Computed values

DFT (r2SCAN) gives Ba$_2$CaSeO$_6$ (space group Fm$\bar{3}$m) a vibrational Helmholtz energy A$_{vib}$ at 50 K of 61 meV atom⁻¹, a vibrational Helmholtz energy A$_{vib}$ at 100 K of 59 meV atom⁻¹, a vibrational Helmholtz energy A$_{vib}$ at 200 K of 48 meV atom⁻¹, a vibrational Helmholtz energy A$_{vib}$ at 298 K of 30 meV atom⁻¹, a vibrational Helmholtz energy A$_{vib}$ at 600 K of -64 meV atom⁻¹ and a vibrational Helmholtz energy A$_{vib}$ at 1000 K of -245 meV atom⁻¹.